Ca4SeSF4 in C2/m, #12 was studied in r2SCAN meta-GGA, where its lowest optical phonon frequency at Γ (imaginary shown as negative) equals 111.1 cm^-1, its average electronic part of the relative permittivity equals 3.288 and its long-wavelength refractive index n∞ averaged over polarisation directions equals 1.813. GaAl3As2Sb2 in P3m1, #156 was studied in HSE06 hybrid DFT, where its cell volume per atom equals 26.1 Å3/atom. Within rVV10, GeAs4STe6 in P-3m1, #164 is found to have a calculated direct gap Eg,dir of 0.353 eV. Within GGA-PBEsol, GeSi6C in P3m1, #156 is found to have a DOS within ~0.2 eV of EF of 0.111 states/eV per atom. BeHg2Te3 in Cmc21, #36 was studied in MACE-MPA-0+D3(BJ) (machine-learned potential), where its shear modulus (VRH average) equals 16.51 GPa, its polycrystalline Young's modulus (Hill) equals 44.38 GPa, its ν_VRH equals 0.344, its longitudinal sound speed in the polycrystalline material equals 3.091 km/s, its speed of sound (shear waves, polycrystal) equals 1.505 km/s and its Debye temperature from elastic constants equals 161.8 K. Within r2SCAN meta-GGA, TiZn2Ge in P4/mmm is found to have a density ρ of 7.099 g/cm^3, a mean nearest-neighbor separation of 2.698 Å, a lattice parameter along the a axis of 3.815 Å, a c lattice constant of 4.037 Å and a mean Ti-site bond distance (CN = 12) of 2.751 Å. Within optB86b-vdW, Cd4SSe2Te in Pmm2, #25 is found to have an average electron effective mass of 0.05 m_0. Au4CuIn in P3m1, #156 was studied in GGA-PBEsol (remark: doubtful), where its cell volume per atom equals 16.9 Å3/atom. Within rVV10, Hf3Te2 in I4/mmm, #139 is found to have a formation enthalpy of -0.54 eV per atom. TiSi2C3 in P3m1, #156 was studied in SCAN, where its calculated direct gap Eg,dir equals 1.341 eV. HfCoGe2Si2 in R3m, #160 was studied in r2SCAN meta-GGA, where its formation enthalpy equals -0.26 eV per atom. Within r²SCAN+D3(BJ), BeMg4S3Te2 in R3m, #160 is found to have a harmonic average of the effective mass of holes over crystal directions of 0.516 m_0. alpha-titanium in P63/mmc, #194 was studied in PBEsol+DMFT, where its largest local d moment surviving at long times in the paramagnet equals 0.140 Bohr magnetons, its highest instantaneous on-site magnetic moment of the d electrons equals 1.680 Bohr magnetons and its QP mass enhancement equals 1.212. Within MACE-MPA-0+D3(BJ) (machine-learned potential), ZnIn2GeO6 in P-3m1 is found to have a cell volume per atom of 13.2 Å3/atom. WMo2Se2Te4 in P3m1, #156 (+2% biaxial strain parallel to (0001)) was studied in r²SCAN+rVV10+SOC, where its cell volume per atom equals 25.4 Å3/atom. Ti2V2CN3 in Imm2 was studied in PET-OMat-S (machine-learned potential) (remark: without LO-TO splitting), where its highest Γ-point phonon frequency equals 682 cm^-1. Within r2SCAN meta-GGA, Al2B3N5 in I-4m2, #119 is found to have a calculated band-gap energy of 3.11 eV. Within rVV10, Sn2TiSiO6 in R3, #146 (in the Sn2HfSiO6 lattice) (remark: without LO-TO splitting) is found to have a highest Γ-point phonon frequency of 655 cm^-1. IrPt2Al2 in P-3m1, #164 (at p = 5 GPa) was studied in r²SCAN+rVV10, where its DOS within ~0.2 eV of EF equals 0.222 states/eV per atom. Within r2SCAN meta-GGA, MnNi4 in Immm is found to have a magnetic moment of 1.31 μB/atom. In experiments on Ni0.8Mn0.2 (alloy), the saturation moment per atom is 0.43 μB (96 K, at elevated temperature, not extrapolated to 0 K, magnetization). Within GGA-PBEsol, ZrTiCl5F in I4mm (remark: not the ground state) is found to have a magnetic moment of 0.23 μB/atom. Within r2SCAN meta-GGA, Ru7Al in Fm-3m, #225 is found to have a cell volume per atom of 13.6 Å3/atom. Within AM05, HfNbFe in Imma, #74 is found to have a DOS within ~0.2 eV of EF of 0.853 states/eV per atom. LiLaTe2 in P-3m1, #164 was studied in PBEsol+D3(BJ)+SOC, where its harmonic average of the effective mass of holes over crystal directions equals 0.411 m_0.